Computed values

Mg on Al's site next to a vacancy of Al in wurtzite AlN [P63mc] (charge -1, spin 3/2, about Cs symmetry, nucleus: Al with 4 N at 1.83 to 1.90 Å, 3.88 Å from the atom with the most spin, mean of 2 alike) was studied in DD-PBE0 on HSE06 geometries (remark: the isotropic part lacks core polarization), where its ²⁷Al isotropic hyperfine coupling constant equals -7.42 MHz and its ²⁷Al dipolar hyperfine coupling b (A_∥ = a_iso + 2b) equals 0.41 MHz.